DFT results

Q: What does r2SCAN give for palladium ditelluride (Pa-3, cubic) (remark: doubtful: it includes the strain energy of another functional's geometry)?
A: The formation enthalpy is -0.29 eV/atom.
Measurements on PdTe2 (P-3m1) find a formation enthalpy of -75.75 kJ/mol (298.15 K, solution calorimetry).

Task: estimate the PBEsol result for Sn2NbZr2Ta3 (Pm, monoclinic).
Answer: DOS near E_F (about ±0.4 eV) 1.173 states/eV per atom and formation energy referenced to the Pmm2 phases of Ta3Nb3Sn2 and Ta3Zr3Sn2 14.44 meV atom⁻¹